First-principles data

r²SCAN predicts that LuRu$_2$In (Fm$\bar{3}$m, No. 225) has a shear modulus of 63 GPa and a Young's modulus of 166 GPa. r²SCAN predicts that Li2PdSn2 (I41/amd) has a volume of 20 Å³/atom. PBEsol predicts that NaTiTaS$_4$ (P2/m, No. 10) has a volume of 20 Å³/atom. r²SCAN+D4 predicts that ZnAs$_2$O$_3$Cl$_2$ (Pnma, No. 62) has a magnetic moment of 0.0 μB/atom.